DFT results

Compound; Space group; System; Functional; Remark; Result
amorphous InGaZnO_x (In/Ga/Zn molar ratio 3/2/1); -; "Ga atom (neighbours O at 1.87, 1.87 and 1.95 Å; H at 1.61 and 2.00 Å; nearest metal Zn at 3.17 Å; 1.61 Å from the defect) at an O vacancy holding two H (charge 0; as two H on metals; the missing O was bonded to 1 In, 1 Ga and 1 Zn; nearest metals Ga at 1.8 Å, Zn at 1.9 Å, In at 2.2 Å, Ga at 3.2 Å and Ga at 3.5 Å)"; LAK ΔSCF on r2SCAN geometries; "not checked against measurements; a learned potential made the glass"; core-electron binding energy shift ΔCEBE of Ga 2p from the Ga mean in the defect-free film -0.13 eV
interstitial hydrogen near the interface between SiO2 and Si(110); -; depth 0.3 Å in Si (interface 1), bonded to 1 Si in charge state +1 and to 1 Si in charge state -1; HISS; "one site in one model; the same calculation in HSE06 missed its lab check"; E(+1/-1) − EV, with EV of Si 1.20 eV
HfO2; Pca21; polar o-phase (b < c < a setting), uniaxial tensile stress along [001], lateral stresses relaxed; r2SCAN; -; "transverse strain ε⊥ orthogonal to [100] and the load under an applied tensile strain of 9.4% -3.2 %; transverse strain ε⊥ orthogonal to [100] and the load under an applied tensile strain of 9.7% -3.4 %; transverse strain ε⊥ orthogonal to [100] and the load under an applied tensile strain of 10% -3.7 %"
B/Gd co-substituted AlN in the layered hexagonal phase, kept flat, with cation-site fractions of 12.5% and 12.5%, respectively; -; zero stress, one Al36B6Gd6N48 special quasirandom structure (SQS); HSE06 on r2SCAN+rVV10 geometries; not checked against measurements; total energy relative to the wurtzite structure 290.2 meV per formula unit
a-In-Ga-O (cation ratio In:Ga = 2:1); -; O atom (bonded to 2 In and 2 Ga at 1.85 to 2.64 Å), defect-free quenched configuration #7; HSE06 on r2SCAN geometries; "such values missed their lab check; a learned potential made the glass"; oxygen-17 quadrupolar coupling C_Q 3.72 MHz
the reaction TaI5* → TaI4* + I* on Al-terminated Al3Ta(110) precovered with 3.6 CH3CH(CH2)CH3 per nm²; -; 1.4 nm² cell; harmonic transition-state theory on optB88-vdW//rev-vdW-DF2; "the same calculation in rev-vdW-DF2 missed its lab check on clean surfaces' barriers; the layer rearranges into a higher form than its reference, and a lower one may exist; any barrier to entering the layer is left out; may be too fast, as any rise to the separated fragments isn't counted"; common logarithm of the reaction probability per surface collision from the gas phase at 300 °C, layer blocking not included 0.0
GaN; -; Ir replacing Ga, -1 charge state, S = 3/2, near-C3v symmetry; DD-PBE0 on HSE06 geometries; -; "net unpaired spin on all gallium atoms combined 0.20 electrons; net unpaired spin on all iridium atoms combined 1.97 electrons; net unpaired spin on all nitrogen atoms combined 0.83 electrons"
reaction Zr(C2H5)Cp2Cl* + H* → ZrCp2Cl* + C2H6* on Al-terminated D023-ZrAl3(110); -; -; harmonic transition-state theory on RPBE//rev-vdW-DF2; a lower minimum lies just before the saddle; "log10(kf/s⁻¹) at 200 °C, per site at unit coverages 0.7; log10(kf/s⁻¹) at 300 °C, per site at unit coverages 2.6; log10(kf/s⁻¹) at 400 °C, per site at unit coverages 4.0"